- near-interfacial oxygen vacancy in the SiO2/Si(110) system, layer: amorphous SiO2, distance from interface 2: 3.4 Å, bonded atoms: 2 Si: HISS (remark: one site in one model; a metastable level in HSE06; the carrier is trapped on other atoms nearby; its rebonding leaves an atom further out short of a bond; the same calculation in HSE06 missed its lab check) transition level above valence band of Si (+2/+1) 0.53 eV
- an O vacancy with added 2 H near the interface of HfSiO4 on Si(001), 0.4 Å into the amorphous HfSiO4 from interface 1, the upper (001) face of Si against HfSiO4: HSE (remark: one site in one model; one charge is only metastable; its depth differs with its charge; this method missed its lab check) transition level above valence band of Si (+2/+1) 1.26 eV
- In_Si in the vicinity of the HfO2/Si(001) interface, in the silicon, 3.0 Å away from interface 1 with HfO2, top (001) face: TASK (remark: one site in one model; the same calculation in HSE06 missed its lab check) transition level above valence band of Si (0/-1) 0.21 eV